Computed values

crystal, case, method, remark, ⁶⁷Zn quadrupole coupling constant (C_Q) [MHz]
"gallium zinc oxide (amorphous, 1 Ga per 5 Zn)", "Zn atom (bonded to 4 O; 3.95 Å from the defect) at interstitial H (charge +1; as a hydroxyl; nearest metals Zn at 2.4 Å, Zn at 2.4 Å, Zn at 2.5 Å, Zn at 2.6 Å and Zn at 2.8 Å)", HSE06 on r2SCAN geometries, such values missed their lab check; a learned potential made the glass; includes a lasting rearrangement of the glass, 35.5
"gallium zinc oxide (amorphous, 1 Ga per 2 Zn)", "Zn atom (bonded to 4 O; 3.40 Å from the defect) at interstitial H (charge -1; as a hydroxyl; nearest metals Zn at 2.4 Å, Zn at 2.4 Å, Zn at 2.4 Å, Zn at 2.7 Å and Ga at 2.9 Å)", LAK on r2SCAN geometries, "such values missed their lab check; a learned potential made the glass; it may ionize in a larger cell; metals trap two of the electrons, and in HSE06 such forms are almost never as stable as charge +1; includes a lasting rearrangement of the glass", 14.5